Calculated properties

| formula | space group | theory | polycrystalline longitudinal sound velocity [km s⁻¹] | polycrystalline transverse sound velocity [km s⁻¹] | Θ_D (elastic) [K] |
|---|---|---|---|---|---|
| RaSiO3 | #2 | r²SCAN, from the elastic constants | 3.96 | 1.92 | 243 |
| Rb4Cu2HgO4 | C2/m | r²SCAN+U, from the elastic constants | 2.97 | 1.51 | 176 |
| BePt4S5 | #119 | r²SCAN, from the elastic constants | 4.55 | 2.09 | 262 |
| LaNdO2(O2) | #8 | r²SCAN, from the elastic constants | 5.74 | 2.98 | 400 |
| Mg2Sn(CN2)N2 | #164 | r²SCAN, from the elastic constants | 6.85 | 3.22 | 424 |
| Li8ZrW6N12 | #162 | r²SCAN, from the elastic constants | 6.28 | 3.98 | 608 |
| Si5C2N4 | #157 | r²SCAN, from the elastic constants | 11.32 | 7.04 | 1046 |
| Nd2PdPtO5 | #76 | r²SCAN, from the elastic constants | 5.11 | 2.59 | 360 |
| GeRe2O6 | P-31m | r²SCAN, from the elastic constants | 7.17 | 4.11 | 630 |
| LiZnGaGeP2S2 | #81 | r²SCAN, from the elastic constants | 5.55 | 3.16 | 382 |
| CrVO4-III | - | r²SCAN, from the elastic constants | 6.93 | 3.97 | 580 |